Calculated properties

We ran PBE+D3(BJ) on I substituting for Se (next to 3 Ga) in TlGaSSe (P3m1) (1 in 8) and found that its lattice constant a is 3.912 Å, its lattice constant c is 15.95 Å, its mean distance from the doped site to its 3 nearest neighbours is 2.814 Å and its change in volume per atom is 1.912 %. When hexagonal lanthanum(III) chloride is calculated with r²SCAN, the lattice constant a is 7.531 Å, the lattice constant c is 4.372 Å, the density is 3.792 g/cm³, the mean distance to the nearest neighbour is 2.953 Å and the shortest distance between two atoms is 2.953 Å. In the lab, LaCl3 (P63/m) shows a = 7.483, c = 4.375 Å and a density of 3.8 g/cm³. When the neutral point defect V_{Hg} (site 6 of 6) in Hg6SSe2Te3 (P3m1) (36-atom cell, chemical potentials of the pure elements) is calculated with WC (remark: doubtful: it includes the strain energy of another functional's geometry), the formation energy is 2.04 eV. When the neutral point defect H_{i} in TaSiC2 (R3m) (supercell of 28 atoms) is calculated with r²SCAN, the largest shift of a host atom is 0.270 Å.